Calculated properties

Q: What does r²SCAN on an unrelaxed geometry taken from a crystal give for gaseous V(C12H18N)2 (C12H18N has SMILES c1c[cH-]c(CCN2CCCCC2)c1) (from the solid, SG P21/c, 2 formula units in the primitive cell)?
A: The E(S = 1/2) − E(S = 3/2) is 66 kJ/mol.